formula; system; method; remark; quadrupole coupling C_Q of ¹⁷O [MHz]
amorphous InGaZnO4 (cooled at 270 K/ps); "O atom (bonded to 1 In, 2 Ga and 1 Zn; 2.53 Å from the defect) at an O vacancy holding one H (charge +1; as H on metal; the missing O was bonded to 1 In and 2 Zn; nearest metals Zn at 1.8 Å, In at 2.2 Å, Zn at 2.3 Å, In at 2.8 Å and Ga at 3.1 Å)"; LAK on r2SCAN geometries; "such values missed their lab check; a learned potential made the glass; includes a lasting rearrangement of the glass"; 1.71